Relaxed structures from a DFT study of AlAs (F-43m); in shear on (110) along [1-10]

They can include metastable forms, forms that only their symmetry keeps from distorting, and reference structures, such as a clean host or a free molecule. Many lattices were held, and may come from another functional.

The crystal (AlAs), relaxed in r2SCAN with its shear strain held at 1.4% and its other strains free:
{"group": "F222", "cell": {"a": 5.636, "b": 5.675, "c": 5.715}, "sites": [["Al", "4a", 0, 0, 0], ["As", "4c", 0.25, 0.25, 0.25]]}

The crystal (AlAs), relaxed in r2SCAN with its shear strain held at 3.5% and its other strains free:
{"group": "C2", "cell": {"a": 5.573, "b": 5.681, "c": 4.01, "beta": 133.98}, "sites": [["Al", "2a", 0, 0, 0], ["As", "2b", 0, 0.75, 0.5]]}

The crystal (AlAs), relaxed in r2SCAN with its shear strain held at 7% and its other strains free:
{"group": "C2", "cell": {"a": 5.464, "b": 5.701, "c": 4.002, "beta": 132.92}, "sites": [["Al", "2a", 0, 0.0001, 0], ["As", "2b", 0, 0.7499, 0.5]]}

The crystal (AlAs), relaxed in r2SCAN with its shear strain held at 10.5% and its other strains free:
{"group": "C2", "cell": {"a": 5.348, "b": 5.733, "c": 3.987, "beta": 131.81}, "sites": [["Al", "2a", 0, 0.0004, 0], ["As", "2b", 0, 0.7496, 0.5]]}

The crystal (AlAs), relaxed in r2SCAN with its shear strain held at 14% and its other strains free:
{"group": "C2", "cell": {"a": 5.228, "b": 5.773, "c": 3.968, "beta": 130.66}, "sites": [["Al", "2a", 0, 0.0006, 0], ["As", "2b", 0, 0.7494, 0.5]]}

The crystal (AlAs), relaxed in r2SCAN with its shear strain held at 17.5% and its other strains free:
{"group": "C2", "cell": {"a": 5.103, "b": 5.821, "c": 3.946, "beta": 129.46}, "sites": [["Al", "2b", 0, 0.001, 0.5], ["As", "2a", 0, 0.749, 0]]}

The crystal (AlAs), relaxed in r2SCAN with its shear strain held at 21% and its other strains free:
{"group": "C2", "cell": {"a": 4.974, "b": 5.877, "c": 3.92, "beta": 128.22}, "sites": [["Al", "2a", 0, 0.0013, 0], ["As", "2b", 0, 0.7487, 0.5]]}

The crystal (AlAs), relaxed in r2SCAN with its shear strain held at 24.5% and its other strains free:
{"group": "C2", "cell": {"a": 4.845, "b": 5.934, "c": 3.894, "beta": 126.93}, "sites": [["Al", "2a", 0, 0.0017, 0], ["As", "2b", 0, 0.7483, 0.5]]}

The crystal (AlAs), relaxed in r2SCAN with its shear strain held at 28% and its other strains free:
{"group": "C2", "cell": {"a": 4.714, "b": 5.991, "c": 3.867, "beta": 125.59}, "sites": [["Al", "2a", 0, 0.0021, 0], ["As", "2b", 0, 0.7479, 0.5]]}

The crystal (AlAs), relaxed in r2SCAN with its shear strain held at 31.5% and its other strains free:
{"group": "C2", "cell": {"a": 4.584, "b": 6.048, "c": 3.839, "beta": 124.18}, "sites": [["Al", "2a", 0, 0.0026, 0], ["As", "2b", 0, 0.7474, 0.5]]}

The crystal (AlAs), relaxed in r2SCAN with its shear strain held at 35% and its other strains free:
{"group": "C2", "cell": {"a": 4.451, "b": 6.108, "c": 3.808, "beta": 122.67}, "sites": [["Al", "2a", 0, 0.0033, 0], ["As", "2b", 0, 0.7467, 0.5]]}

The crystal (AlAs), relaxed in r2SCAN with its shear strain held at 38.5% and its other strains free:
{"group": "C2", "cell": {"a": 4.316, "b": 6.17, "c": 3.775, "beta": 121.11}, "sites": [["Al", "2a", 0, 0.004, 0], ["As", "2b", 0, 0.746, 0.5]]}

The crystal (AlAs), relaxed in r2SCAN with its shear strain held at 42% and its other strains free:
{"group": "C2", "cell": {"a": 4.186, "b": 6.23, "c": 3.743, "beta": 119.45}, "sites": [["Al", "2b", 0, 0.005, 0.5], ["As", "2a", 0, 0.745, 0]]}

The crystal (AlAs), relaxed in r2SCAN with its shear strain held at 45.5% and its other strains free:
{"group": "C2", "cell": {"a": 4.056, "b": 6.288, "c": 3.709, "beta": 117.65}, "sites": [["Al", "2a", 0, 0.0062, 0], ["As", "2b", 0, 0.7438, 0.5]]}

The crystal (AlAs), relaxed in r2SCAN with its shear strain held at 52.5% and its other strains free:
{"group": "C2", "cell": {"a": 3.811, "b": 6.409, "c": 3.63, "beta": 113.56}, "sites": [["Al", "2b", 0, 0.0097, 0.5], ["As", "2a", 0, 0.7403, 0]]}

The crystal (AlAs), relaxed in r2SCAN with its shear strain held at 49% and its other strains free:
{"group": "C2", "cell": {"a": 3.931, "b": 6.346, "c": 3.674, "beta": 115.75}, "sites": [["Al", "2b", 0, 0.0076, 0.5], ["As", "2a", 0, 0.7424, 0]]}

The crystal (AlAs), relaxed in PBEsol with its shear strain held at 1.4% and its other strains free:
{"group": "F222", "cell": {"a": 5.635, "b": 5.675, "c": 5.715}, "sites": [["Al", "4a", 0, 0, 0], ["As", "4c", 0.25, 0.25, 0.25]]}

The crystal (AlAs), relaxed in PBEsol with its shear strain held at 3.5% and its other strains free:
{"group": "C2", "cell": {"a": 5.572, "b": 5.683, "c": 4.009, "beta": 133.98}, "sites": [["Al", "2a", 0, 0, 0], ["As", "2b", 0, 0.75, 0.5]]}

The crystal (AlAs), relaxed in PBEsol with its shear strain held at 7% and its other strains free:
{"group": "C2", "cell": {"a": 5.461, "b": 5.703, "c": 4.0, "beta": 132.92}, "sites": [["Al", "2a", 0, 0.0002, 0], ["As", "2b", 0, 0.7498, 0.5]]}

The crystal (AlAs), relaxed in PBEsol with its shear strain held at 10.5% and its other strains free:
{"group": "C2", "cell": {"a": 5.345, "b": 5.736, "c": 3.985, "beta": 131.81}, "sites": [["Al", "2a", 0, 0.0004, 0], ["As", "2b", 0, 0.7496, 0.5]]}

The crystal (AlAs), relaxed in PBEsol with its shear strain held at 14% and its other strains free:
{"group": "C2", "cell": {"a": 5.223, "b": 5.779, "c": 3.965, "beta": 130.66}, "sites": [["Al", "2b", 0, 0.0007, 0.5], ["As", "2a", 0, 0.7493, 0]]}

The crystal (AlAs), relaxed in PBEsol with its shear strain held at 17.5% and its other strains free:
{"group": "C2", "cell": {"a": 5.096, "b": 5.83, "c": 3.942, "beta": 129.48}, "sites": [["Al", "2b", 0, 0.001, 0.5], ["As", "2a", 0, 0.749, 0]]}

The crystal (AlAs), relaxed in PBEsol with its shear strain held at 21% and its other strains free:
{"group": "C2", "cell": {"a": 4.964, "b": 5.889, "c": 3.915, "beta": 128.24}, "sites": [["Al", "2a", 0, 0.0013, 0], ["As", "2b", 0, 0.7487, 0.5]]}

The crystal (AlAs), relaxed in PBEsol with its shear strain held at 24.5% and its other strains free:
{"group": "C2", "cell": {"a": 4.831, "b": 5.948, "c": 3.888, "beta": 126.96}, "sites": [["Al", "2a", 0, 0.0017, 0], ["As", "2b", 0, 0.7483, 0.5]]}

The crystal (AlAs), relaxed in PBEsol with its shear strain held at 28% and its other strains free:
{"group": "C2", "cell": {"a": 4.696, "b": 6.008, "c": 3.86, "beta": 125.64}, "sites": [["Al", "2a", 0, 0.0021, 0], ["As", "2b", 0, 0.7479, 0.5]]}

The crystal (AlAs), relaxed in PBEsol with its shear strain held at 31.5% and its other strains free:
{"group": "C2", "cell": {"a": 4.556, "b": 6.075, "c": 3.829, "beta": 124.27}, "sites": [["Al", "2a", 0, 0.0026, 0], ["As", "2b", 0, 0.7474, 0.5]]}

The crystal (AlAs), relaxed in PBEsol with its shear strain held at 38.5% and its other strains free:
{"group": "C2", "cell": {"a": 4.27, "b": 6.208, "c": 3.767, "beta": 121.36}, "sites": [["Al", "2a", 0, 0.0039, 0], ["As", "2b", 0, 0.7461, 0.5]]}

The crystal (AlAs), relaxed in PBEsol with its shear strain held at 42% and its other strains free:
{"group": "C2", "cell": {"a": 4.126, "b": 6.276, "c": 3.736, "beta": 119.81}, "sites": [["Al", "2b", 0, 0.0046, 0.5], ["As", "2a", 0, 0.7454, 0]]}

The crystal (AlAs), relaxed in PBEsol with its shear strain held at 45.5% and its other strains free:
{"group": "C2", "cell": {"a": 3.985, "b": 6.341, "c": 3.707, "beta": 118.18}, "sites": [["Al", "2a", 0, 0.0055, 0], ["As", "2b", 0, 0.7445, 0.5]]}

The crystal (AlAs), relaxed in PBEsol with its shear strain held at 35% and its other strains free:
{"group": "C2", "cell": {"a": 4.413, "b": 6.142, "c": 3.798, "beta": 122.84}, "sites": [["Al", "2b", 0, 0.0032, 0.5], ["As", "2a", 0, 0.7468, 0]]}

The crystal (AlAs), relaxed in RPBE with its shear strain held at 1.4% and its other strains free:
{"group": "F222", "cell": {"a": 5.728, "b": 5.769, "c": 5.809}, "sites": [["Al", "4a", 0, 0, 0], ["As", "4c", 0.25, 0.25, 0.25]]}

The crystal (AlAs), relaxed in RPBE with its shear strain held at 3.5% and its other strains free:
{"group": "C2", "cell": {"a": 5.665, "b": 5.775, "c": 4.076, "beta": 133.98}, "sites": [["Al", "2a", 0, 0, 0], ["As", "2b", 0, 0.75, 0.5]]}

The crystal (AlAs), relaxed in RPBE with its shear strain held at 7% and its other strains free:
{"group": "C2", "cell": {"a": 5.554, "b": 5.793, "c": 4.067, "beta": 132.91}, "sites": [["Al", "2a", 0, 0.0002, 0], ["As", "2b", 0, 0.7498, 0.5]]}

The crystal (AlAs), relaxed in RPBE with its shear strain held at 10.5% and its other strains free:
{"group": "C2", "cell": {"a": 5.438, "b": 5.823, "c": 4.053, "beta": 131.8}, "sites": [["Al", "2a", 0, 0.0004, 0], ["As", "2b", 0, 0.7496, 0.5]]}

The crystal (AlAs), relaxed in RPBE with its shear strain held at 14% and its other strains free:
{"group": "C2", "cell": {"a": 5.315, "b": 5.865, "c": 4.034, "beta": 130.65}, "sites": [["Al", "2a", 0, 0.0006, 0], ["As", "2b", 0, 0.7494, 0.5]]}

The crystal (AlAs), relaxed in RPBE with its shear strain held at 17.5% and its other strains free:
{"group": "C2", "cell": {"a": 5.191, "b": 5.911, "c": 4.011, "beta": 129.43}, "sites": [["Al", "2a", 0, 0.001, 0], ["As", "2b", 0, 0.749, 0.5]]}

The crystal (AlAs), relaxed in RPBE with its shear strain held at 21% and its other strains free:
{"group": "C2", "cell": {"a": 5.062, "b": 5.963, "c": 3.986, "beta": 128.19}, "sites": [["Al", "2a", 0, 0.0013, 0], ["As", "2b", 0, 0.7487, 0.5]]}

The crystal (AlAs), relaxed in RPBE with its shear strain held at 24.5% and its other strains free:
{"group": "C2", "cell": {"a": 4.93, "b": 6.019, "c": 3.959, "beta": 126.89}, "sites": [["Al", "2b", 0, 0.0017, 0.5], ["As", "2a", 0, 0.7483, 0]]}

The crystal (AlAs), relaxed in RPBE with its shear strain held at 28% and its other strains free:
{"group": "C2", "cell": {"a": 4.795, "b": 6.08, "c": 3.928, "beta": 125.52}, "sites": [["Al", "2a", 0, 0.0021, 0], ["As", "2b", 0, 0.7479, 0.5]]}

The crystal (AlAs), relaxed in RPBE with its shear strain held at 31.5% and its other strains free:
{"group": "C2", "cell": {"a": 4.661, "b": 6.139, "c": 3.897, "beta": 124.09}, "sites": [["Al", "2a", 0, 0.0027, 0], ["As", "2b", 0, 0.7473, 0.5]]}

The crystal (AlAs), relaxed in RPBE with its shear strain held at 35% and its other strains free:
{"group": "C2", "cell": {"a": 4.521, "b": 6.205, "c": 3.863, "beta": 122.6}, "sites": [["Al", "2a", 0, 0.0034, 0], ["As", "2b", 0, 0.7466, 0.5]]}

The crystal (AlAs), relaxed in RPBE with its shear strain held at 38.5% and its other strains free:
{"group": "C2", "cell": {"a": 4.379, "b": 6.27, "c": 3.829, "beta": 121.05}, "sites": [["Al", "2a", 0, 0.0042, 0], ["As", "2b", 0, 0.7458, 0.5]]}

The crystal (AlAs), relaxed in RPBE with its shear strain held at 45.5% and its other strains free:
{"group": "C2", "cell": {"a": 4.099, "b": 6.4, "c": 3.759, "beta": 117.67}, "sites": [["Al", "2a", 0, 0.0062, 0], ["As", "2b", 0, 0.7438, 0.5]]}

The crystal (AlAs), relaxed in RPBE with its shear strain held at 49% and its other strains free:
{"group": "C2", "cell": {"a": 3.963, "b": 6.465, "c": 3.722, "beta": 115.77}, "sites": [["Al", "2b", 0, 0.0077, 0.5], ["As", "2a", 0, 0.7423, 0]]}

The crystal (AlAs), relaxed in RPBE with its shear strain held at 42% and its other strains free:
{"group": "C2", "cell": {"a": 4.238, "b": 6.335, "c": 3.794, "beta": 119.4}, "sites": [["Al", "2a", 0, 0.0051, 0], ["As", "2b", 0, 0.7449, 0.5]]}
